With r2SCAN with semicore states, we obtain for a Ga atom (bonded to 5 O at 1.89 to 2.09 Å) in amorphous InGaZnO4 (cooled at 270 K/ps) (defect-free, quenched sample 4) (remark: such values missed their lab check; a learned potential made the glass) a ⁷¹Ga quadrupolar coupling constant C_Q of 17.3 MHz.